First-principles data

Task: estimate the r²SCAN result for manganese solute at the Σ3[1-10](111) symmetrical tilt grain boundary in body-centered cubic molybdenum (substituting for Mo 1.9 Å from the boundary plane, one solute atom per 0.69 nm²) (remark: this method missed its lab check).
Answer: segregation energy relative to a substitutional site in bulk Mo (negative = favorable segregation) -0.07 eV